DFT results

Crystal, Symmetry, Functional, Result, measured
K2GaSb2, Pnma, r2SCAN+rVV10, volumetric mass density 3.70 g/cm^3; formation energy ΔEcp relative to the most competing phases -20 meV/atom; cohesive energy 2.62 eV per atom, K2GaSb2 (orthorhombic): density 3.64 g/cm³ (X-ray density)
H2 Hg1 Zr1, "R-3m, #166", r²SCAN, volumetric mass density 9.59 g/cm^3; cohesive energy 3.06 eV per atom; DOS(EF) 0.31 per eV per atom, -
Al1 Cl6 Li1 Na2, "P21/c, #14", r²SCAN, volumetric mass density 2.36 g/cm^3; formation energy ΔEcp relative to the most competing phases 39 meV/atom; cohesive energy 3.46 eV per atom, -
LiMgPO4 (lithium magnesium orthophosphate), "Pna21, #33", r2SCAN+rVV10, volumetric mass density 2.52 g/cm^3; formation energy ΔEcp relative to the most competing phases 64 meV/atom; cohesive energy 5.38 eV per atom, -
As1 Mg3 Rh4, "Im-3m, #229", r²SCAN, volumetric mass density 8.20 g/cm^3; formation energy ΔEcp relative to the most competing phases -3 meV/atom; cohesive energy 4.32 eV per atom; DOS(EF) 0.24 per eV per atom, -
LiCrO2 (lithium chromite), "Fd-3m, #227", r²SCAN, volumetric mass density 4.37 g/cm^3; formation energy ΔEcp relative to the most competing phases -127 meV/atom; cohesive energy 5.11 eV per atom, -
Ca3Sb2Te2S4, R-3m, r2SCAN+rVV10, volumetric mass density 4.30 g/cm^3; formation energy ΔEcp relative to the most competing phases 31 meV/atom; cohesive energy 4.10 eV per atom, -
H6 Na2 O6 Zr1, "P-3, #147", r2SCAN+rVV10, volumetric mass density 2.82 g/cm^3; formation energy ΔEcp relative to the most competing phases 11 meV/atom; cohesive energy 4.41 eV per atom, -